Calculated properties

compound  symmetry  method  remark  calculated density [g/cm^3]  observed
LiH2PO2  C2/m  r²SCAN+rVV10  -  1.64  -
InTi3S6  P-3m1  r²SCAN+rVV10  -  3.80  -
Cu6Ge  R-3m  r2SCAN  elastically unstable  8.97  -
Y2Ni3Cu4  Fmmm  r2SCAN  elastically unstable  7.77  -
IrAsO4  I4_1md  r2SCAN  -  8.93  -
Hf2IrAu  P4/mmm  r2SCAN  elastically unstable  16.9  -
CoRe2O8  P-3m1  r²SCAN+U+rVV10  -  5.50  CoRe2O8 (phase not stated): density = 5.33 g/cm³
Zr4Mn  I4/m  r2SCAN  -  6.60  -
UCoGa5  P4/mmm  r2SCAN  -  8.93  density = 8.88 g/cm³ (HoGa5Co type, single crystal, X-ray density, X-ray diffraction)
MnCo4Zn2  Cmmm  r2SCAN  -  8.02  -
MgIn14Sn  Amm2  r2SCAN  -  7.00  -
LaZn7  Immm  r2SCAN  -  7.06  -
SrMnN2  Cmce  r2SCAN  -  4.95  -
Sr2MnCrN4  Pmmn  r2SCAN  elastically unstable  4.78  -
P3Te2O12  R-3  r2SCAN  -  3.82  -
Co3ZnIn2  P4/mmm  r2SCAN  -  9.16  -